Simulation summary

- the gas-phase reaction Sb(NMe2)3 + HF → SbF(NMe2)2 + HNMe2: transition-state theory on ωB97M-V//PBE0-D3(BJ) (remark: not checked against measurements; the reactants first form a complex; the barrier from the reactants' complex may be much higher) log10(k′/s⁻¹), with k′ the pseudo-first-order rate constant at 100 Pa co-reactant and 200 °C 6.9, log10(k′/s⁻¹), with k′ the pseudo-first-order rate constant at 100 Pa co-reactant and 300 °C 6.2, log10(k′/s⁻¹), with k′ the pseudo-first-order rate constant at 100 Pa co-reactant and 400 °C 5.6
- amorphous Ga-Zn oxide (Ga:Zn = 5:1), Ga atom (bonded to 5 O at 1.84 to 2.18 Å), defect-free, quenched sample 2: HSE06 on r²SCAN geometries (remark: such values missed their lab check; a learned potential made the glass; the sign means little, as η is near 1) quadrupole interaction constant C_Q of the ⁷¹Ga nucleus 15.9 MHz
- amorphous InGaZnO4 quenched at 3 K/ps, O atom (neighbours Ga at 1.82 Å (which has 4 O), Zn at 1.97 Å (3 O), Zn at 2.02 Å (5 O); 2.73 Å from the defect) at an O vacancy holding one H (charge +1; as H on metal; the missing O was bonded to 1 In, 1 Ga and 1 Zn; nearest metals In at 1.7 Å, Ga at 2.1 Å, Zn at 2.2 Å, Zn at 2.8 Å and Ga at 3.0 Å): DFT (r2SCAN) (remark: such values missed their lab check; a learned potential made the glass) ¹⁷O quadrupole coupling constant (C_Q) 3.50 MHz, asymmetry parameter η of the electric field gradient tensor 0.16
- bixbyite In2O3, Si–vacancy defect pair (Si_{In}–V_{In}), charge state -2, on the In site with 6 O neighbors at 2.18 Å and the In site with 6 O neighbors at 2.13–2.23 Å: DFT (r2SCAN) (remark: such values missed their lab check) initial-state ΔBE(O 1s) vs. defect-free crystal (single atom at r = 3.3 Å from defect center) -0.32 eV, initial-state ΔBE(O 1s) vs. defect-free crystal (single atom at r = 3.7 Å from defect center) -1.60 eV, initial-state O 1s core-level binding-energy shift relative to the perfect crystal, averaged over 2 atoms 3.9 Å from the defect center -1.58 eV
- the gas-phase dissociative electron attachment e⁻ + SFCl → SCl + F⁻: B2GP-PLYP-D3(BJ)//ωB97X-D3(BJ) (remark: not checked against measurements) thermochemical onset at 0 K 0.05 eV
- aqueous equilibrium [Cr(H2O)6]³⁺ + C6H5O7³⁻ ⇌ [Cr(C6H5O7)(H2O)3] + 3 H2O, ligand, in any protonation state: citrate: PBE0-D3(BJ)/SMD//B3LYP-D4 with 12 explicit outer waters (remark: the same calculation in ωB97M-V/SMD missed its lab check; the method's mean absolute error on like measurements is 2.2 log units) lg K for complex formation at 25 °C 22.5
- polar orthorhombic (Pca21) Hf0.5Zr0.5O2 with Sc on 6.25% of the cation sites and compensating vacancies on 1.56% of the O sites, (001) epitaxial film, biaxial strain of -3%, alloy modelled by one Hf15Zr15Sc2O63 SQS, spatially uniform switching by oxygen transit through the metal planes, via Pbcm: HSE06 on r²SCAN+rVV10 geometries computed bandgap (at the transition state) 5.28 eV
- interstitial H near the interface of Si3N4 on the polar faces of GaN, 5.4 Å into the GaN from interface 2, the N face, (000-1), of GaN against Si3N4, bonded to 1 Ga + 1 N at charge +1, bonded to 3 Ga at charge -1: hybrid DFT (HSE06) (remark: one site in one model; the H stays a proton, with its electrons on the stack's own atoms; this method missed its lab check) isotropic hyperfine coupling constant A_iso of the 69Ga nucleus with the most spin density, charge state 0 1833.4 MHz